Computed values

Ni6SnSb (space group Pmm2) by r2SCAN meta-GGA -> incompressibility 192 GPa
Cs2MgSn (space group Cmcm) by r2SCAN meta-GGA -> formation energy per atom -0.21 eV atom⁻¹
Dy5Ga3O12 (space group Ia-3d) by r2SCAN, with faces that a learned potential relaxed and DFT didn't -> E_f (5 nm NP, from slabs relaxed by MLIP, not DFT) -3.084 eV atom⁻¹
CaMg8Hg22RuSe32 (space group P-42m) by r2SCAN+rVV10 -> density ρ 6.71 g/cm^3, energy relative to the most stable decomposition products 91 meV/atom, cohesion energy 2.51 eV atom⁻¹, DOS at the Fermi level 0.00 per eV per atom
CaMgInSiAs (space group P3m1) by HSE06 hybrid DFT -> calculated smallest valence-to-conduction band separation at the same k-point 1.18 eV
V2WO8 (space group P-3m1) by r2SCAN+U -> incompressibility 44 GPa
B33 HfPt (space group Cmcm) by r2SCAN meta-GGA -> incompressibility 190 GPa
Ag3BiF6 (space group P2_1/c) by r2SCAN+rVV10 -> incompressibility 51 GPa
Li4MgO3 (space group R-3m) by HSE06 hybrid DFT -> calculated smallest valence-to-conduction band separation at the same k-point 6.86 eV
HfAu (110) surface (space group P4/nmm) by DFT (PBEsol) -> surface energy per unit area 1.69 J m-2
MgZn2Be2Te5 (space group P-4m2) by SCAN -> formation energy per atom -0.53 eV atom⁻¹
CsAlS2 (space group C2/c) by r2SCAN meta-GGA -> self-trapped hole (STH) binding energy 0.23 eV, self-trapped hole level depth 1.01 eV